GGA-PBEsol run on DyRhZn2 [Fm-3m, no. 225], (210) surface (remark: perhaps lowered by a distortion) finished: surface energy σ = 1.02 J/m²
r²SCAN run on Ba2Sn [P63/mmc, no. 194], (0001) surface (remark: perhaps lowered by a distortion) finished: surface energy σ = 0.46 J/m²
r²SCAN run on ZnBeS2 [Pmc21], (120) surface finished: surface energy σ = 0.52 J/m²
r²SCAN run on Tc5BeSi2 [I4/mcm, no. 140], (001) surface finished: surface energy σ = 2.37 J/m²
r²SCAN run on YAlGe [P63/mmc, no. 194], (11-20) surface finished: surface energy σ = 0.87 J/m²
r²SCAN run on FePtSb5As [C2/m, no. 12], (011) surface, no spin finished: surface energy σ = 0.96 J/m²
r²SCAN run on WO3 [P6, no. 168], (11-20) surface finished: surface energy σ = 1.37 J/m²
r²SCAN run on NbP2 [Cmc21, no. 36], (061) surface finished: surface energy σ = 1.41 J/m²
r²SCAN run on MgIn4Se7 [C2], (102) surface finished: surface energy σ = 0.46 J/m²
r²SCAN run on YRuBeB [Pna21, no. 33], (011) surface (remark: may be polar) finished: surface energy σ = 1.90 J/m²
r²SCAN+rVV10 run on BaTe2O6 [Cmcm, no. 63], (130) surface finished: surface energy σ = 0.96 J/m²
r²SCAN run on Mn2GeN3 [Cmc21, no. 36], (110) surface finished: surface energy σ = 1.50 J/m²